We ran RPBE//r2SCAN+rVV10 on the etch step H(g) → H (on the site's own Si), with the surface's Si-Si (the named bond) parted (the first reaction of H• near the Si-Si back bond of (*Si)2SiCl2; once the site has reacted with 1 Cl2) on Si(111), with one Cl on each top Si atom (1.15 nm² cell) (remark: not checked against measurements; an adsorbed atom starts beneath the surface; includes the strain of a crowded layer) and found that its reaction energy (from the separated reactants to the product) is -2.30 eV.

We ran r2SCAN+rVV10 on the ligand transfer F* + AlCl(CH3)2 → CH3* + AlFCl(CH3), which hands CH3 to the added Zn atom (originally bonded to 5 F) on ZnF2(110) with one added ZnF2 unit (1.65 nm² cell) (remark: not checked against measurements; a surface atom is also pulled from its site) and found that its reaction energy (from the most strongly bound state found to the separated products) is 2.78 eV.